At the PBEsol level, VPt3 (Pm-3m) shows a lowest optical phonon at the zone centre (negative if imaginary) of 114.2 cm⁻¹.
According to PBEsol, GaB3N4 (Pm) (cell parameters taken from ScB3N4) has a lowest optical phonon at the zone centre (negative if imaginary) of 197.8 cm⁻¹.
According to rev-vdW-DF2, Zr2Se3Te (P3m1) has a lowest optical phonon at the zone centre (negative if imaginary) of 24.18 cm⁻¹.
According to GFN1-xTB (tight binding), Ti6O (P-31m) ((11-20)-plane biaxial strain: +2%) has a lowest optical phonon at the zone centre (negative if imaginary) of 150.2 cm⁻¹.
At the r2SCAN level, Al2Ga2As3Sb (R3m) shows a lowest optical phonon at the zone centre (negative if imaginary) of 47.91 cm⁻¹, a mean lattice thermal conductivity at 300 K of 29.36 W/(m K), a lattice thermal conductivity across the c axis at 300 K of 35.01 W/(m K) and a mean lattice thermal conductivity at 300 K with a single isotope of each element of 29.83 W/(m K).
At the PBEsol level, NiVBaP2 (I-4m2) shows a lowest optical phonon at the zone centre (negative if imaginary) of 91.43 cm⁻¹.
According to r2SCAN, NiPdP (P-62m) (cell parameters taken from PdNiAs) has a lowest optical phonon at the zone centre (negative if imaginary) of 53.12 cm⁻¹.
At the PET-OMAD-S (machine-learned potential) level, In5P4Sb (I-4m2) shows a lowest optical phonon at the zone centre (negative if imaginary) of 39.42 cm⁻¹.
According to PBEsol, ZrCaSb (P4/nmm) has a lowest optical phonon at the zone centre (negative if imaginary) of 90.65 cm⁻¹, a resistivity from phonons at 300 K (in the basal plane) of 15.62 μΩ cm, a resistivity from phonons at 300 K (along c) of 229.8 μΩ cm, an electron-phonon coupling constant λ of 0.155 and an electrons' mean free path at 300 K of 19.55 nm.
According to r2SCAN+D3(BJ), Sn3S2Se4 (Cm) has a lowest optical phonon at the zone centre (negative if imaginary) of 53.95 cm⁻¹.
At the PBEsol level, InPd3 (Pm-3m) shows a lowest optical phonon at the zone centre (negative if imaginary) of 125.2 cm⁻¹.
At the HSE06 level, NaLaHgBr6 (P312) (at 1 GPa) shows a lowest optical phonon at the zone centre (negative if imaginary) of 17.87 cm⁻¹.